DFT results

compound  symmetry  case  theory  remark  specific surface energy [J/m2]
Al<sub>4</sub>NiY<sub>2</sub>Si<sub>2</sub>  I4/mmm  (101) surface plane, thickness t = 8.0 Å  HSE06  doubtful: it includes the strain energy of another functional's geometry  1.4
ZnHgMgS<sub>3</sub>  Imm2  (010) surface plane, thickness t = 8.0 Å  PBEsol  -  0.4
VO<sub>2</sub>(R)  -  (110) surface plane, thickness t = 12.8 Å  HSE06  doubtful: it includes the strain energy of another functional's geometry  -0.1
Li<sub>2</sub>O  P4<sub>2</sub>/mnm  (100) surface plane, thickness t = 10.7 Å  sX-LDA  doubtful: it includes the strain energy of another functional's geometry  1.0
YTlSeTe  P-6m2  (11-20) surface, 10.5 Å film  WC  doubtful: it includes the strain energy of another functional's geometry  0.5
Sn<sub>6</sub>S<sub>2</sub>SeTe<sub>3</sub>  C2/m  (010) surface plane, thickness t = 6.4 Å  HSE06  doubtful: it includes the strain energy of another functional's geometry  0.4
SnNiNb  F-43m  (110) surface plane, thickness t = 10.5 Å  r2SCAN+rVV10  -  1.7
Al<sub>5</sub>CoRu<sub>4</sub>  P4/mmm  (110) surface plane, thickness t = 6.3 Å  PET-OMat-S (machine-learned potential)  -  2.1
PdScSi  P-6m2  (11-20) surface plane, thickness t = 8.4 Å  r2SCAN+SOC  -  1.8
In<sub>2</sub>PdIrMg<sub>4</sub>  P-6m2  (11-20) surface plane, thickness t = 9.2 Å  r²SCAN  -  1.0
MnP-type PdGe  -  (110) surface plane, thickness t = 9.1 Å  SOGGA  doubtful: it includes the strain energy of another functional's geometry  1.5
AuZr<sub>8</sub>  I4/mmm  (100) surface plane, thickness t = 14.3 Å  HSE06  doubtful: it includes the strain energy of another functional's geometry  1.8